[HSE06] Y2CS in No. 166, neutral C-site vacancy, supercell of 28 atoms: calculated gap between filled and empty levels = 0.000 eV
[B3PW91] PbSnS2 in No. 1 (remark: doubtful): calculated gap between filled and empty levels = 0.093 eV
[HSE06] ordered GeSb2S1.5Te2.5 in No. 8, substitutional Se on the S site (site 1 of 3), 1/9 substitution: calculated gap between filled and empty levels = 0.109 eV
[r2SCAN] Rb2SeBr4 in I4/mmm, Te substituting for Br, 1 in 16: calculated gap between filled and empty levels = 0.770 eV
[HSE06] Cd3Zn3S4Te2 in No. 156, substitutional Ag on the Zn site (site 3 of 3), 1/12 substitution: calculated gap between filled and empty levels = 0.000 eV
[AM05] Ga6PAs4Sb in No. 6, neutral Ga-site vacancy (next to 2 As, 1 P and 1 Sb), supercell of 24 atoms: calculated gap between filled and empty levels = 0.000 eV
[PBE0-1/3] LaF2I in R-3m, neutral F vacancy (6-fold site), 32-atom cell: calculated gap between filled and empty levels = 2.767 eV, net spin moment of the cell = 1 μB, largest spin moment on one atom = 0.071 μB
[HSE06] MnBi2Se4 in No. 141, neutral Se antisite on the Bi site, supercell of 28 atoms: calculated gap between filled and empty levels = 0.421 eV, largest spin moment on one atom = 4.434 μB
[evGW@r²SCAN] Ca4Te3Se in Pm-3m, neutral Te vacancy, 32-atom cell: calculated gap between filled and empty levels = 1.890 eV
[DD-RSH-CAM] CuI2O6 in No. 11, neutral Cu self-interstitial, supercell of 36 atoms: calculated gap between filled and empty levels = 2.185 eV, net spin moment of the cell = 3 μB, largest spin moment on one atom = 0.895 μB
[LDA] In4Al2P5Sb in No. 1, substitutional Si on the P site (site 5 of 5), 1/10 substitution: calculated gap between filled and empty levels = 0.000 eV
[LDA] ordered In0.4Ga0.6As0.6Sb0.4 in No. 8, substitutional Te on the As site (site 1 of 3), 1/9 substitution: calculated gap between filled and empty levels = 0.000 eV
[HSE06] Sc6Cu2O in P21/c, neutral Sc vacancy (site 2 of 3), 36-atom cell: calculated gap between filled and empty levels = 0.000 eV
[HSE06] Li2Ba2ZrS5 in No. 12, substitutional Pt on the Li site, 1/6 substitution: calculated gap between filled and empty levels = 1.002 eV, net spin moment of the cell = 1 μB, largest spin moment on one atom = 0.481 μB
[GW (G0W0@r²SCAN)] potassium hexafluoroiridate(IV) in No. 164: calculated gap between filled and empty levels = 3.332 eV
[HSE06+D3(BJ)] VB2F8 in No. 12: calculated gap between filled and empty levels = 5.138 eV, largest spin moment on one atom = 2.736 μB
[LDA] ordered Sn0.5Ge0.25Si0.25 in No. 24, substitutional Bi on the Sn site (next to 2 Ge and 2 Sn), 1/16 substitution: calculated gap between filled and empty levels = 0.000 eV
[MS-PBEl] Ra2CdBi2 in No. 15, substitutional In on the Cd site, 1/6 substitution: calculated gap between filled and empty levels = 0.000 eV
[BEEF-vdW] SrZn2P2 in No. 164, neutral Zn self-interstitial, supercell of 30 atoms: calculated gap between filled and empty levels = 0.000 eV
[HSE06] Ga4NP2As in No. 8, substitutional Te on the P site (site 2 of 2), 1/8 substitution: calculated gap between filled and empty levels = 0.000 eV
[WC] ordered Cd0.625Hg0.375Te in No. 8, substitutional Al on the Hg site (site 3 of 3), 1/9 substitution: calculated gap between filled and empty levels = 0.000 eV
[MS1] ordered In0.5Al0.5P0.75As0.25 in No. 42, neutral In self-interstitial, supercell of 32 atoms: calculated gap between filled and empty levels = 0.000 eV
[HSE06] Mo3GaSe3 in No. 176, substitutional Al on the Ga site, 1/4 substitution: calculated gap between filled and empty levels = 0.000 eV
[r2SCAN] Ga5N2PAs2 in No. 160, substitutional S on the As site (site 2 of 2), 1/8 substitution: calculated gap between filled and empty levels = 0.000 eV
[LDA] In3Ga3AlAs7 in No. 1, neutral As antisite on the In site (site 2 of 3), supercell of 28 atoms: calculated gap between filled and empty levels = 0.000 eV
[HSE06] Mg2CdZn3S6 in No. 8, substitutional Cl on the S site (next to 2 Cd and 2 Zn), 1/12 substitution: calculated gap between filled and empty levels = 0.000 eV
[PBEsol] PbC2N2S2 in No. 15, neutral C-site vacancy, supercell of 28 atoms: calculated gap between filled and empty levels = 0.557 eV
[revPBE0] BeCu2SnSe4 in No. 82, substitutional Pb on the Sn site, 1/4 substitution: calculated gap between filled and empty levels = 1.200 eV
[HSE06] ordered Ga0.875Al0.125N in No. 156, substitutional C on the N site (site 6 of 8), C doping level: 4.17%: calculated gap between filled and empty levels = 0.000 eV
[r2SCAN] Ni2V2O7 in C2/m, Cl substituting for O (2-fold site), 1 in 21 (remark: doubtful: two programs disagree under PBEsol): calculated gap between filled and empty levels = 0.000 eV
[HSE06] LaPS in Pnma, Si substituting for P, 1 in 8 (remark: doubtful: a hybrid seldom loses a moment, so this one has probably kept a false state from its start): calculated gap between filled and empty levels = 0.000 eV, net spin moment of the cell = 0.000 μB, largest spin moment on one atom = 0.000 μB
[LC-ωPBE] Sr2Zn2Sb2O in No. 194, substitutional B on the Zn site, 1/12 substitution: calculated gap between filled and empty levels = 0.000 eV